Calculated properties

rev-vdW-DF2 predicts that RuO4 on the (0001) surface of ruthenium precovered with 5.9 NH species per nm² (lateral cell area: 1.02 nm²) (remark: an adsorbed state may be short-lived) has a shortest bond from adsorbate Ru to surface Ru of 2.46 Å, a shortest bond from adsorbate O to surface Ru of 1.98 Å and a longest Ru-O bond length within the adsorbate of 2.14 Å.